Computed values

r²SCAN+rVV10 run on W(NtBu)2(NMe2)2 adsorbed on hydroxylated monoclinic HfO2(-111), with 2.3 terminal OH, 2.3 bridging OH and 2.3 H2O per nm², coverage 0.57 per nm², intact finished: surface preparation energy (distortion to the adsorption geometry) = 0.58 eV, ΔE_def of the adsorbate = 0.44 eV, interaction energy of the deformed adsorbate and surface = -2.16 eV, nonlocal correlation contribution to the adsorption energy (dispersion) = -0.94 eV
PBEsol on HSE06 geometries run on bixbyite In2O3, Al atom occupying an In lattice site, charge +1, spin 1/2, on the In site with 6 O at a mean 2.19 Å, about C2 symmetry, nucleus: Al with 6 O at 1.93 to 2.00 Å, part of the defect, 1.93 Å from the atom with the most spin (remark: the isotropic part lacks core polarization) finished: isotropic ²⁷Al HFCC = -23.0 MHz, axial part b of the aluminum-27 hyperfine interaction (A∥ = A_iso + 2b) = -0.70 MHz
r²SCAN run on hcp Ca (space group P63/mmc) (remark: not checked against measurements) finished: areal ballistic conductance for transport normal to the (0001) plane = 0.488 ×10¹⁵ S/m², areal ballistic conductance for transport normal to the (10-10) plane = 0.424 ×10¹⁵ S/m², areal ballistic conductance for transport normal to the (11-20) plane = 0.428 ×10¹⁵ S/m², areal ballistic conductance for transport normal to the (10-11) plane = 0.455 ×10¹⁵ S/m², average Sharvin conductance per unit area over all plane orientations = 0.457 ×10¹⁵ S/m²
ωB97X-D3(BJ) run on gaseous ZrMeF3⁻, doublet, anion of: trifluoro(methyl)zirconium finished: ZPE correction = 1.052 eV, lowest harmonic vibrational frequency = 96 1/cm, maximum harmonic wavenumber ν̃_max = 3097 1/cm